1. GaN, Be replacing Ga, charge 0, spin 1/2, about C3v symmetry, nucleus: Ga with 4 N at 1.95 Å, 2.98 Å from the atom with the most spin: DD-PBE0 on HSE06 geometries nuclear quadrupole coupling constant (NQCC) of gallium-69 1.25 MHz, atomic spin population (Voronoi partitioning) -0.003 electrons